- gas-phase reaction Al(CH3CH(CH2)CH3)2(CH3) → Al(CH3CH(CH2)CH3)(CH3) + CH3CH(CH2)CH3: rev-vdW-DF2//PBE0-D3(BJ) (remark: not checked against measurements) reaction enthalpy at 298 K 305.9 kJ/mol
- oxidation of the Ge–H bond in GeF3-H by HO2⁻ in water, 3 additional explicit water molecules, 1 M etchant, stepwise oxidation: r2SCAN-D4/SMD//B3LYP-D4 (remark: this method missed its lab check; ωB97M-V's barriers for Ge and SiGe are far above those from measured etch rates) Gibbs energy barrier at 25 °C (largest rise from the reactants or any minimum reached first, even off the path) 69.3 kJ/mol, log10 of the Eyring rate per bond in s⁻¹ (25 °C, 1 mol/L of etchant) 0.6
- intergranular diffusion of Cu along the Σ9 (221)[1-10] symmetric tilt boundary in fcc Al: r2SCAN (remark: this method missed its lab check) activation energy including any defect formation (along [1-10]) 0.57 eV, activation energy including any defect formation (along [11-4]) 1.28 eV, activation energy in the easiest direction minus the bulk's -0.81 eV, activation energy in the easiest direction minus the bulk's, plus the segregation energy -1.16 eV
- gas-phase dissociation Si(OtBu)⁺ → Si + OtBu⁺ (rearranged): ωB97M-V//ωB97X-D3(BJ) (remark: not checked against measurements) dissociation energy at 0 K 4.77 eV